Calculated properties

* Cd2HgZnTe4 (P3m1): DD-RSH-CAM calculated band gap 1.24 eV
* LuAuO2 (P63/mmc): HSE calculated band gap 3.58 eV
* Cs3NaS (Pm-3m), constrained to the Cs3NaSe lattice: HSE calculated band gap 0.63 eV
* La2TeSeS (P2/m): SCAN+rVV10 calculated band gap 1.50 eV
* NaClF (I4/mmm): TPSS calculated band gap 2.25 eV
* Ge3S2Se (C2/c): HSE calculated band gap 0.17 eV
* La2OSeF2 (R-3m): HSE calculated band gap 3.73 eV
* Cu4S3O (I-42m), pressure: 2.5 GPa: HSE calculated band gap 0.00 eV
* In2Ga2STe3 (Pm): r2SCAN+D3(BJ) calculated band gap 0.69 eV
* La2AuCuGe2 (P-6m2): HSE calculated band gap 0.00 eV
* Bi2O2S (Pnnm), at 12 GPa: B1WC calculated band gap 1.54 eV
* TiPtAl2 (P4/mmm): HSEsol calculated band gap 0.00 eV
* Ru (Fmm2): LDA (VWN) calculated band gap 0.00 eV; vs measured: Ru (hexagonal, P63/mmc): band gap = 0 eV (a metal, no gap)
* chalcopyrite BeSiN2 (I-42d), at 10 GPa: HSE calculated band gap 4.90 eV
* LiScC (F-43m), +1% uniaxial strain along [111]: SCAN calculated band gap 1.20 eV
* Cu7Si (Fm-3m): HSE12s calculated band gap 0.00 eV
* KGaC (P63/mmc): HSE calculated band gap 0.68 eV
* RuPdSi (P4/nmm): HSE (remark: doubtful: it relaxed to a cell whose proportions differ from the given one's by over 8%) calculated band gap 0.00 eV
* Cs2KOBr (P4/mmm), constrained to the Cs2KOI lattice: HSE calculated band gap 1.47 eV
* TiPdRhGa (I-4m2): AM05 calculated band gap 0.00 eV
* Ba6Bi2SbBr3 (C2/m): HSE calculated band gap 1.43 eV
* W3Cu (Pm-3n): GGA-PBEsol calculated band gap 0.00 eV
* Al2Co (P4/mmm): HISS calculated band gap 0.00 eV
* In2Te (Cmcm), (100) biaxial strain, ε = +1%: HISS+SOC calculated band gap 0.00 eV